Computed values

Compound, Symmetry, System, Functional, Remark, Result, lab value
barium tellurite, P2₁/m, -, r2SCAN+rVV10, -, orientation-averaged dn/dp 15.59 10⁻³ per GPa; largest stress-optical coefficient 24.46 per TPa; maximum acousto-optic figure of merit M2 for longitudinal waves 49.45 10⁻¹⁵ s³/kg; max. Brillouin FOM (n⁷p²/ρv) 511 10⁻⁹ m² s/kg, -
TaWH₂, Pmna, element: H, "PET-MAD, harmonic (on a structure that the potential relaxed and DFT didn't)", -, "frequency of the softest zone-centre optic mode with a machine-learning interatomic potential (negative when imaginary) 71 1/cm; MLIP highest zone-center phonon frequency without the non-analytical correction 1626 1/cm; lowest cell-doubling zone-boundary phonon frequency (MLIP, imaginary modes shown as negative) -22 1/cm; largest imaginary phonon frequency from a machine-learning potential (given as negative, 0 if none) -22 1/cm; phonon ω_max (MLIP) 1707 1/cm", -
silver tricyanomethanide, R3̄c, -, r²SCAN, -, ΔEf 0.53 eV atom⁻¹, -
RbLaO₂, R3̄m, -, HSE, -, calculated Eg 4.86 eV, -
chromium borate, R3̄c, -, r2SCAN+U+rVV10, -, net magnetization 0.00 μB per atom, -
Li2BeSiO4, I-4, -, r²SCAN, -, ΔEf -2.81 eV atom⁻¹, -
ScTeCl, C2/m, -, r2SCAN+rVV10, -, calculated Eg 0.88 eV, -
KBaSb, P6₃/mmc, -, r2SCAN+rVV10, -, heavier-carrier mean m* 0.34 m_e, -
Na2PdO3, C2/m, -, Boltzmann equation in r2SCAN, -, "average κL at 300 K (BTE, r2SCAN) 11.33 W m-1 K-1", -
Nd₂TiN₂S₂, Fmm2, -, r²SCAN, 4f moments left out, net magnetization 0.00 μB per atom, -
Mg₂NiPtSb₂, P4̄m2, -, r2SCAN+rVV10, -, mass density 7.81 g/cc; formation energy ΔEcp relative to the most competing phases 1 meV/atom; atomisation energy per atom 3.97 eV atom⁻¹; N(EF) 0.37 per eV per atom, -
Ni2GeO4, Fd-3m, -, r2SCAN+U, -, electron effective mass for density of states calculations 0.34 m_e; minimum energy separation to the next conduction band for states near the CBM 0.82 eV; effective electron mass mn* in the direction of lowest mass 0.35 m_e; effective electron mass mn* in the direction of largest mass 0.35 m_e; energy separation to the next conduction band at the CBM 0.92 eV; hole density-of-states effective mass 4.17 m_e, -
CuI, P3m1, -, r2SCAN+D4, -, ΔEf -0.17 eV atom⁻¹, CuI (F-43m): formation enthalpy = -67.8 kJ/mol (298.15 K)
kalsilite (KAlSiO₄), P6₃, -, HSE, -, ΔEf -2.90 eV atom⁻¹, "formation enthalpy = -2131.4 kJ/mol (kalsilite, 298.15 K)"
MgCdS2, Pna21, -, r²SCAN, -, volume per atom 24.0 A^3/atom, -
YBe₄Al₄P₈, P3̄m1, -, "a learned potential, at 300 K with vibrations, on a structure that the potential relaxed and DFT didn't", -, volume at 300 K from a machine-learned potential including vibrational effects 17.90 A^3/atom, -
ThGeMoO7, R3m, -, r²SCAN, -, volume per atom 24.1 A^3/atom, -
NbO(PO4), Imm2, -, "r2SCAN with independent particles and G0W0's gap, at 315 nm", -, Δn at 315 nm (for hν < direct Eg) 0.135; sub-direct-gap refractive index n(315 nm) 2.04, -
SrPd₂Bi₂, P2₁/m, -, r2SCAN+rVV10, -, ΔEf -0.64 eV atom⁻¹, -
MgSi₂O₅, P2/c, -, r²SCAN, -, net magnetization 0.00 μB per atom, -
Hg₃TiMoO₂F₈, Pc, -, "r2SCAN with independent particles and HSE06's gap, where absorption reaches 1 per μm", -, photon energy at α = 1 × 10⁴ cm⁻¹ 3.30 eV, -
LaHgMo2O8, P-1, -, r²SCAN, -, ΔEf -2.33 eV atom⁻¹, -
CaAlTeBr₃, P3m1, -, r²SCAN, -, net magnetization 0.00 μB per atom, -
TlSbTe2, R-3m, -, r2SCAN with spin-orbit coupling, -, "signed inversion gap at the r2SCAN level (positive if normal, negative if inverted) -0.05 eV", -